Computed values

Calculations on interstitial Co ($\mathrm{Co_{i}}$) in zinc blende InAs with HSE yield a distance from the Co atom to its nearest neighbour, As (charge +2) of 2.54 Å and a distance from the Co atom to its nearest neighbour, As (charge +1) of 2.48 Å.